First-principles data

## [Ni(C2H4NO2)(H2O)4]+ (solvent: water), octahedral, triplet, ligand bound by 1 amine N and 1 carboxyl O; ligand, in any protonation state: glycinate
B3LYP-D4/C-PCM with no outer waters results
r(Ni–O_carboxyl): 2.033 Å
d(Ni–N_amine): 2.069 Å
d_min(Ni–OH2): 2.110 Å
length of the longest nickel–water bond: 2.123 Å

## [Ni(C2H4NO2)(OH)(H2O)3] dissolved in water, octahedral, triplet, ligand bound by 1 amine N and 1 carboxyl O; ligand, in any protonation state: glycinate
B3LYP-D4/C-PCM with no outer waters results
r(Ni–O_carboxyl): 2.056 Å
d(Ni–N_amine): 2.085 Å
Ni–OOH distance: 2.011 Å
d_min(Ni–OH2): 2.144 Å
length of the longest nickel–water bond: 2.218 Å

## [Ni(C6H5O7)(H2O)3]⁻ in aqueous solution, octahedral, triplet, ligand bound by 1 alcohol OH and 2 carboxyl O, protonated at coordinated alcohol O; ligand, in any protonation state: citrate
B3LYP-D4/C-PCM with no outer waters results
r(Ni–O_carboxyl): 2.037 Å
bond length from Ni to the ligand's alcohol OH: 2.051 Å
d_min(Ni–OH2): 2.104 Å
length of the longest nickel–water bond: 2.114 Å

## [Ni(C8H4O4)(H2O)5] dissolved in water, octahedral, triplet, ligand bound by 1 carboxyl O; ligand, in any protonation state: phthalate
B3LYP-D4/C-PCM with no outer waters results
r(Ni–O_carboxyl): 2.016 Å
d_min(Ni–OH2): 2.087 Å
length of the longest nickel–water bond: 2.109 Å